DFT results

We ran PET-MAD-S 1.6 (machine-learned potential) on rhombohedral Ta2AlC (R-3m, rhombohedral) and found that its enthalpy of formation is -0.57 eV atom⁻¹. When tetragonal ZnTaN2 (I4_1/amd, tetragonal) is calculated with DFT (r2SCAN), the enthalpy of formation is -0.63 eV atom⁻¹.